First-principles data

r2SCAN+rVV10 predicts that LiO2 in P2_12_12 (ISPIN = 1) has a bulk modulus K of 67 GPa.

r2SCAN+rVV10 gives VAs2 in Immm a bulk modulus K of 129 GPa.

DFT (r2SCAN) predicts that BaAl2ThO6 in P4/mmm has a bulk modulus K of 203 GPa.

DFT-PBE gives DyRuB4 in Cmmm a bulk modulus K of 227 GPa.